* F at the Σ9 (114)[1-10] symmetric tilt grain boundary in fcc Rh, substituting for Rh, 0.82 solute atoms per nm²: r²SCAN shortest fluorine-rhodium distance 2.15 Å, Bader charge of the F solute -0.68 e, extra boundary-normal displacement of the grains compared with the clean boundary (positive = expansion) -0.02 Å